Crystal	Space group	Theory	Remark	Formation energy [eV atom⁻¹]
ordered Nb$_{2}$Te$_{0.5}$S$_{2.5}$	Cm	r2SCAN	doubtful: it includes the strain energy of another functional's geometry	-1.06